(010)-oriented Pt1 Si1 Zr1 surface in Pnma, No. 62, 5.9 Å slab; DFT-PBEsol; vacuum work function 4.5 eV
Hf1 Se2 Te2 Zr1 in Pm, No. 6, sheet, 1-layer slab; PBE+D3(BJ); vacuum work function 4.8 eV
(11-20)-oriented Pb3 Si5 surface in R3m, No. 160, 10.7 Å slab; DFT (LDA); vacuum work function 4.7 eV
osbornite (TiN), (110) surface, 10.3 Å slab; WC; vacuum work function 2.9 eV; vs experimental value: TiN (Fm-3m): work function = 3.74 eV
(10-10)-oriented Al3 Pt2 surface in P-3m1, No. 164, 3.6 Å slab; DFT-PBE; vacuum work function 4.5 eV
(100)-oriented Ni1 Pt1 Si2 surface in Pmn21, No. 31, 5.2 Å slab; DFT-PBE; vacuum work function 4.5 eV
(11-20)-oriented Ge2 Sr1 surface in P-3m1, No. 164, 8.2 Å slab; RPBE+D3; vacuum work function 3.4 eV
HfWO4 in Cmmm, (010) surface, 6.9 Å film; DFT (LDA); vacuum work function 3.7 eV
(010)-oriented Si2 Ti1 Zr1 surface in Pmc21, No. 26, 15.4 Å slab; BLYP; vacuum work function 3.1 eV
(001)-oriented N2 Nb1 Ti1 surface in I41/amd, No. 141, 6.4 Å slab; DFT-PBEsol; vacuum work function 2.9 eV
(110)-oriented Al2 Cu1 Ru1 surface in Cmme, No. 67, 4.3 Å slab; DFT (r2SCAN); vacuum work function 4.7 eV
Bi1 Na1, (110) film, thickness ≈ 12 Å, indexed as {100} in the underlying cubic cell, Cd substituted for the outermost Na; SCAN; vacuum work function 4.5 eV
(001)-oriented Al6 Co1 surface in C2/m, No. 12, 19.0 Å slab; DFT-PBE; vacuum work function 4.0 eV
Ni2GeSi in P21/m, (010) surface, 3.4 Å film; DFT-PBEsol; vacuum work function 4.5 eV
H1 Sn3, sheet; DFT-PBE; vacuum work function 4.5 eV
(11-20)-oriented Al2 Si2 Y1 surface in P-3m1, No. 164, 6.3 Å slab; DFT-PBEsol; vacuum work function 4.1 eV
InSn in C2/m, (010) surface, 8.5 Å film; DFT-PBEsol; vacuum work function 4.0 eV
Cu1 O2 Sn1 in P4mm, No. 99, sheet, 2 layers thick; r2SCAN+SOC (remark: doubtful); vacuum work function 5.1 eV
Mo3CrN4 in P-3m1, (10-10) surface, 12.2 Å film; RPBE (remark: doubtful); vacuum work function 4.4 eV
(100)-oriented Ag3 Sn1 surface in Pmmn, No. 59, 7.1 Å slab; r2SCAN+D3(BJ); vacuum work function 4.5 eV
(010)-oriented Ge1 Pt3 surface in C2/m, No. 12, 11.7 Å slab; DFT-PBE; vacuum work function 5.2 eV
ZrTe2 in P-3m1, sheet, 3 layers; PW91; vacuum work function 4.8 eV
O4 Re1 W1, sheet; rev-vdW-DF2; vacuum work function 5.3 eV
(110)-oriented Mo1 Si4 Ti1 surface in F222, No. 22, 6.1 Å slab; DFT (r2SCAN); vacuum work function 4.3 eV
(001)-oriented B20 NiSi surface, 6.7 Å slab; DFT-PBEsol; vacuum work function 4.7 eV; vs experimental value: NiSi (Pnma): work function = 4.82 eV
(001)-oriented Cu2Sb-type Mn2As surface, 19.0 Å slab; DFT-PBEsol; vacuum work function 3.6 eV
hexagonal Na3Sb in P63/mmc, (10-10) surface, 13.9 Å film; DFT (LDA); vacuum work function 3.4 eV
(010)-oriented Al2 N3 Ti1 surface in Pmmn, No. 59, 6.1 Å slab; DFT-PBEsol; vacuum work function 3.1 eV
(110)-oriented Heusler Co2MnSi surface, 7.9 Å slab; DFT-PBE; vacuum work function 4.8 eV
Ge1 Si1 Sn2, (010) film, thickness ≈ 8 Å, indices referred to the ordered cell; DFT-PBEsol; vacuum work function 4.4 eV
(10-10)-oriented C3 Hf1 Ta2 surface in P-3m1, No. 164, 11.0 Å slab; DFT-PBEsol; vacuum work function 4.5 eV
BiCuSeO in P4/nmm, (100) surface, 5.9 Å film; DFT-PBEsol; vacuum work function 4.1 eV